Computed values

- amorphous phase of In-Ga-Zn-O with 1:4:1 cation stoichiometry, O atom (bonded to 1 In and 2 Ga; 2.98 Å from the defect) at an O vacancy holding one H (charge +1; as H on metal; the missing O was bonded to 1 In, 1 Ga and 1 Zn; nearest metals Ga at 1.9 Å, In at 2.2 Å, Zn at 2.2 Å, Ga at 3.4 Å and Ga at 3.6 Å): HSE06 on r2SCAN geometries (remark: such values missed their lab check; a learned potential made the glass) ¹⁷O QCC (C_Q) 5.43 MHz
- amorphous SiO2 terminated with free OH groups at 1.4 per nm², etch step (*O)3Si(OH) + H2O(g) + H2O(g) → (*O)2Si(OH)2 + *OH + H2O(g) (H2O breaking the Si-O back bond, with a second H2O as the proton's relay), at the silicon atom originally bound to oxygen at 1.62, 1.63, 1.65 and 1.66 Å, with the 1.66 Å bond being cleaved, 1.45 nm² slab model: r2SCAN+rVV10 (remark: one patch of a glass that a learned potential made; one site of one small amorphous model; the surface is metastable, as it has a lower form) new Si-O bond length in the product 1.64 Å, new O-H bond length in the product 0.97 Å
- anatase TiO2 (I41/amd), Y on Ti's site: DFT-r2SCAN (remark: the spin is unsure) number of unpaired spins in charge state +2 1, number of unpaired spins in charge state +1 0.0, number of unpaired spins in charge state -1 0.0, m_loc(Y), q = +2, PAW-sphere projection 0.00 μB
- hydroxyl-covered monoclinic ZrO2(-111) with a bridging OH density of 4.5 × 10¹⁴ cm⁻², N atom (in C9H17N2Zr; bonded to 2 C and Zr, and to Zr of the surface; one of 2 alike) of the adsorbed product of the step O-H* + ZrCp(NMe2)3 → O-Zr(C5H5)(NMe2)2* + HNMe2, adsorbate coverage of 0.75 per nm²: PBEsol ΔSCF on r2SCAN+rVV10 geometries (remark: not checked against measurements; the product may have lower forms) N 1s core-level binding-energy shift relative to N bonded to 2 C and Zr in gaseous ZrCp(NMe2)3, averaged over 3 such atoms -0.19 eV
- amorphous oxide of In and Zn in the atomic ratio 1:3, O atom (bonded to 2 In and 2 Zn at 2.01 to 2.16 Å), defect-free, melt-quenched sample 7: HSE06 on r2SCAN geometries (remark: such values missed their lab check; a learned potential made the glass) ¹⁷O QCC (C_Q) -3.67 MHz
- a shorted capacitor of tetragonal (P4mm) BaTiO3 (001) on SrO-ended SrRuO3(001) and under Pt(001), 17 cation planes thick, ending in TiO2, cubic perovskite SrRuO3 and fcc Pt strained to fit the film, abrupt single-domain model, polarized away from the top interface: r2SCAN+rVV10 (remark: not checked against measurements; sensitive to spin; a band edge is near the Fermi level in r2SCAN+rVV10, so carriers may spill into the film) electric displacement field at the center of the film 32.3 μC/cm2
- reaction AlCpI* → AlI* + (Cp)* on Al-terminated Ni2Al3(10-11): harmonic transition-state theory on r2SCAN+rVV10//rev-vdW-DF2 (remark: the same calculation in rev-vdW-DF2 missed its lab check on barriers; the barrier may be far too high, as the top wasn't joined to the reactant; no saddle, as the path falls straight to the products) log10 k_fwd (s⁻¹) at 200 °C 9.8, log10 k_fwd (s⁻¹) at 300 °C 10.3, log10 k_fwd (s⁻¹) at 400 °C 10.8, log₁₀(k_−1/s⁻¹), reverse step, per site with θ = 1 for each reacting adsorbate, T = 300 °C 6.1
- the reaction BBr2* → BBr* + Br* on W(110): rev-vdW-DF2 (remark: this method missed its lab check) ETS − EIS, with the adsorbed reactant as initial state 0.00 eV
- amorphous oxide of In and Zn in the atomic ratio 1:5, O atom (bonded to 4 Zn; 3.18 Å from the defect) at an O vacancy (charge 0; the missing O was bonded to 4 Zn; nearest metals Zn at 1.6 Å, Zn at 1.7 Å, Zn at 1.8 Å, Zn at 2.0 Å and Zn at 3.4 Å): HSE06 on r2SCAN geometries (remark: such values missed their lab check; a learned potential made the glass) ¹⁷O QCC (C_Q) -1.89 MHz
- amorphous phase of In-Ga-Zn-O with 2:1:2 cation stoichiometry, Zn atom (bonded to 5 O; 3.67 Å from the defect) at an O vacancy (charge +2; the missing O was bonded to 2 In, 1 Ga and 1 Zn; nearest metals Zn at 2.0 Å, Ga at 2.5 Å, In at 2.6 Å, In at 2.7 Å and Ga at 2.8 Å): HSE06 on r2SCAN geometries (remark: such values missed their lab check; a learned potential made the glass) QCC C_Q for Zn-67 22.1 MHz
- h-BN, N-site vacancy next to a H interstitial defect, experimental lattice constants, q = 0: DFT-r2SCAN (remark: such values missed their lab check, which had only other elements) B 1s ΔBE (initial state, defective minus perfect crystal, 2-atom average at 3.9 Å from the defect center) 0.35 eV
- Ta(OH)Cl4···H2O precursor complex on the gas-phase protolysis pathway to Ta(OH)2Cl3 + HCl, S = 0: ωB97X-D3(BJ) tantalum–chlorine distance for the bond that the reaction cleaves 2.34 Å, Mayer bond order of the Ta–Cl bond broken in the reaction 1.05, hydrogen–oxygen distance for the bond that the reaction cleaves 0.97 Å, Mayer bond order of the H–O bond broken in the reaction 0.94, d(Ta–O) for the bond formed by the reaction 2.29 Å, Ta-O MBO (bond formed on reaction) 0.40